Computed values

RPBE predicts that Cu12Sb4S13 tetrahedrite has a net magnetic moment μ of 0.06 μB/atom.

PBE+D3 predicts that fcc palladium has a net magnetic moment μ of 0.00 μB/atom.

DFT-PBE gives L12 ScPt3 in Pm-3m a net magnetic moment μ of 0.00 μB/atom.

r2SCAN-L predicts that rutile nickel fluoride (remark: in its own antiferromagnetic order) has a net magnetic moment μ of 0.00 μB/atom.

DFT-PBE gives olivine cobalt orthosilicate (remark: in its own antiferromagnetic order) a net magnetic moment μ of 0.00 μB/atom.

r2SCAN+D3 predicts that AlTi2C MAX phase in P6_3/mmc has a net magnetic moment μ of 0.00 μB/atom.

revPBE+D3 predicts that cubic Cr2Ca3Si3O12 in Ia-3d (remark: in its own antiferromagnetic order) has a net magnetic moment μ of 0.00 μB/atom.

DFT (r2SCAN) gives hematite (ferric oxide) (remark: in its own antiferromagnetic order) a net magnetic moment μ of 0.00 μB/atom. Experimentally, Fe2O3 (R-3c) has a saturation moment per atom of 0.002 μB (α (hematite), in a saturating field, along perpendicular to [111], weak ferromagnetic moment of canted antiferromagnet).

DFT (LDA) gives trirutile-type nickel tantalate (remark: in its own antiferromagnetic order) a net magnetic moment μ of 0.00 μB/atom.

vdW-DF-cx predicts that orthorhombic NiLa3 in Pnma has a net magnetic moment μ of 0.00 μB/atom.

r2SCAN-L predicts that MgCu2-type Mo2Hf has a net magnetic moment μ of 0.00 μB/atom.

LAK predicts that C40 NbSi2 in P6222 has a net magnetic moment μ of 0.00 μB/atom.

r2SCAN0 predicts that cubic GaMnFe2 in Fm-3m (remark: in its own antiferromagnetic order) has a net magnetic moment μ of 0.00 μB/atom.

r2SCAN+D4 predicts that zinc-blende copper(I) fluoride has a net magnetic moment μ of 0.00 μB/atom.

DFT-PBEsol gives tetragonal thulium nickel borocarbide in I4/mmm (remark: 4f moments left out) a net magnetic moment μ of 0.00 μB/atom.

r2SCAN0 gives monoclinic cobalt phosphorus trisulfide in C2/m (remark: in its own antiferromagnetic order) a net magnetic moment μ of 0.00 μB/atom.